DFT results

When ThAs (space group Fm-3m) is calculated with linear response in PBEsol, the electron-phonon coupling constant λ is 0.33.

When LiCoGa2 (space group Fm-3m) is calculated with linear response in PBEsol, the electron-phonon coupling constant λ is 0.40.

We ran linear response in PBEsol on Pt5TlSb (space group P4/mmm) and found that its electron-phonon coupling constant λ is 0.15.

When ScTe4 (space group P4/mcc) is calculated with linear response in PBEsol, the electron-phonon coupling constant λ is 0.43.

We ran linear response in PBEsol on Ti3NbCN3 (space group R3m) and found that its electron-phonon coupling constant λ is 0.66.

We ran linear response in PBEsol on ScPtCu4 (space group F-43m) and found that its electron-phonon coupling constant λ is 0.36.

When YZr2 (space group P6/mmm) is calculated with linear response in PBEsol, the electron-phonon coupling constant λ is 0.65.

When Au2TlSb (space group P-6m2) is calculated with linear response in PBEsol, the electron-phonon coupling constant λ is 0.55.

When SrGaSi (space group P-6m2) is calculated with linear response in PBEsol, the electron-phonon coupling constant λ is 1.90.

We ran linear response in PBEsol on rock-salt ScC (space group Fm-3m) and found that its electron-phonon coupling constant λ is 0.59.

We ran linear response in r2SCAN on Li2TlIn (space group Fm-3m) and found that its electron-phonon coupling constant λ is 0.81.

We ran linear response in PBEsol on Sc2PbC MAX phase and found that its electron-phonon coupling constant λ is 0.30.

When ZrP (space group Fm-3m) is calculated with linear response in PBEsol, the electron-phonon coupling constant λ is 0.64.

When Cu2SbS4 (space group P-3m1) is calculated with linear response in PBEsol, the electron-phonon coupling constant λ is 0.51.

When RaAgAu (space group P63/mmc) is calculated with linear response in PBEsol, the electron-phonon coupling constant λ is 0.23.

We ran linear response in PBEsol on NaZr2AsTe2 (space group R-3m) and found that its electron-phonon coupling constant λ is 0.45.

When LaPd2Ga3 (space group P6/mmm) is calculated with linear response in PBEsol, the electron-phonon coupling constant λ is 0.53.

When Zr5Pb3S (space group P63/mcm) is calculated with linear response in r2SCAN, the electron-phonon coupling constant λ is 0.32.

We ran linear response in r2SCAN on Pt4Zn3Ge5 (space group P-43m) and found that its electron-phonon coupling constant λ is 0.85.

When LiMg4Sn2B6 (space group P-3m1) is calculated with linear response in r2SCAN, the electron-phonon coupling constant λ is 0.68.

When Ta2Nb (space group P-3m1) is calculated with linear response in PBEsol, the electron-phonon coupling constant λ is 0.92.

We ran linear response in PBEsol on YIr4Cd (space group F-43m) and found that its electron-phonon coupling constant λ is 2.40.

We ran linear response in PBEsol on YIn3Te4 (space group Pm-3m) and found that its electron-phonon coupling constant λ is 0.57.

We ran linear response in PBEsol on ScPd5Be2 (space group I4/mmm) and found that its electron-phonon coupling constant λ is 0.19.

When Nb4W (space group Fmmm) is calculated with linear response in PBEsol, the electron-phonon coupling constant λ is 0.87.

When A15 Mo3Sn is calculated with linear response in r2SCAN, the electron-phonon coupling constant λ is 0.48.

When Ta2RuH (space group I4/mcm) is calculated with linear response in PBEsol, the electron-phonon coupling constant λ is 1.04.

When BaCu2P2 (space group I4/mmm) is calculated with linear response in PBEsol, the electron-phonon coupling constant λ is 0.50.

We ran linear response in PBEsol on Ba3Au (space group R-3m) and found that its electron-phonon coupling constant λ is 0.26.

We ran linear response in PBEsol on Na2Ag (space group I4/mcm) and found that its electron-phonon coupling constant λ is 0.19.

We ran linear response in PBEsol on BaCu2Ge2 (space group I4/mmm) and found that its electron-phonon coupling constant λ is 0.49.

When ThBi3 (space group Pm-3m) is calculated with linear response in r2SCAN, the electron-phonon coupling constant λ is 1.09.